DFT results

reaction MoO(PhEt)* → MoO* + PhEt* on Mo(110), PhEt: ethylbenzene; optB88-vdW//rev-vdW-DF2 (remark: this method puts whole depositions too far uphill); reaction energy (each species adsorbed separately) 0.25 eV
conversion of adsorbed RuO3(OH) and adsorbed hydrogen into adsorbed RuO3 and adsorbed H2O on Ru(0001); RPBE//rev-vdW-DF2 (remark: this method puts whole depositions too far uphill); reaction energy (each species adsorbed separately) -0.41 eV
a-SiO2 with an OH site density of 4.1 sites/nm², reaction OH* + EtSH → SEt* + H2O (EtSH = ethanethiol), 1.45 nm² of surface per supercell; HSE06-D3(BJ)//r²SCAN+rVV10 (remark: not checked against measurements; one patch of a glass that a learned potential made; the slab has a lower form); reaction energy (from the separated reactants to the adsorbed products) 0.33 eV; reaction energy (from the separated reactants to the separated products) 0.39 eV; desorption energy of the gaseous product 0.06 eV
(2×1) Si(100) with H on every dimer atom, one each, etch step (*O)2(*SiH)SiH + F2(g) → (*O)2SiHF + *SiHF (F2 breaking the Si-Si dimer bond; O inserted in two of its back bonds), periodic surface cell, 1.18 nm² in area; r²SCAN+rVV10 (remark: not checked against measurements); reaction energy (from the separated reactants to the product) -8.72 eV; reaction energy (from the separated reactants to the product, at the best site found) -8.77 eV